α-quartz SiO2 in P3221, Ga on Si's site next to interstitial Cu, charge -1, spin 1/2, about C1 symmetry, nucleus: O with 2 Si at 1.62 Å, 3.0 Å from the atom with the most spin by DFT-HSE06 (remark: this charge is never the stable one) -> principal ¹⁷O hyperfine value (smallest in size) -16.0 MHz, principal ¹⁷O hyperfine value (middle in size) -16.1 MHz, principal ¹⁷O hyperfine value (largest in size) -21.6 MHz, core-polarization part of the isotropic ¹⁷O hyperfine coupling 1.00 MHz
monoclinic HfO2 in P21/c, monoclinic, Nb-Sr pair (Nb_Hf–Sr_Hf), charge -2, spin 1/2, about C1 symmetry, nucleus: Hf with 7 O at 2.07 to 2.26 Å, 3.43 Å from the atom with the most spin by r2SCAN on HSE06 geometries -> net spin on the atom (in its Voronoi cell) 0.007 electrons